Calculated properties

- Sn at the Σ13 (431)[-111] symmetric tilt grain boundary in bcc Mo, substituting on the most compressed Mo site, one solute atom per 1.01 nm²: r2SCAN meta-GGA (remark: this method missed its lab check) segregation energy relative to a substitutional site in bulk Mo (negative = favorable segregation) -0.21 eV